Compound	System	Method	Remark	E_segr vs interstitial solute in bulk CoSi (<0 = bound) [eV]
interstitial C at the coincidence interface of B20 CoSi(001) with TiN(001)	lowest-energy interstitial position, area per solute 0.77 nm², commensurate at 4:9 surface cells, twist angle of 0°, in-plane strains of -2.4% and -2.4% in TiN	r²SCAN	not checked against measurements; an idealized interface, with no sites tried inside the TiN; r2SCAN probably overstates its magnetism; the host has moments that may be an artifact; the interface was relaxed in a higher electronic state	-3.05